Calculated properties

We ran r²SCAN+rVV10 on rescaled rev-vdW-DF2 geometries on substitutional C at the Si site 4.2 Å below the Si-terminated (011) surface of MnP-type RhSi (c > a > b cell setting) (remark: the same calculation in rev-vdW-DF2 missed its lab check on pure metals) and found that its substitution energy E_subst with CH4 gas minus 2 H2 as the C source and solid Si as the Si sink is 5.28 eV.
We ran BEEF-vdW on rescaled rev-vdW-DF2 geometries on substitutional Ti at the Al site 4.3 Å below the Al/Rh-terminated RhAl(110) surface (remark: the same calculation in rev-vdW-DF2 missed its lab check on pure metals) and found that its formation energy of substitutional Ti on the Al site (referenced to the elemental solids) is 0.42 eV.